Cs4TeO5(110) (space group I4, no. 79) was studied in r2SCAN, where its ionization potential equals 2.66 eV.
The (10-11) surface of C6N16 (space group P63/m) was studied in r2SCAN, where its ionization potential equals 6.76 eV.
Ag2HgGeS4(001) (space group I-42m, no. 121) was studied in r2SCAN, where its ionization potential equals 5.32 eV.
The (100) surface of perovskite SrHfS3 (space group Pnma) was studied in r2SCAN+rVV10, where its ionization potential equals 6.35 eV.
CuSiAsS(11-20) (space group R3m, no. 160) was studied in r2SCAN+rVV10, where its ionization potential equals 5.02 eV.
A (110)-oriented surface of rubidium azide (RbN3) (space group P4/mmm, no. 123) was studied in r2SCAN, where its ionization potential equals 4.66 eV.
Within r2SCAN+rVV10, the (010) surface of Ag3AsS4 (space group Pmn21) is found to have an ionization potential of 5.68 eV.
The (010) surface of MgCd2Se3 (space group Imm2) was studied in r2SCAN+rVV10, where its ionization potential equals 6.31 eV.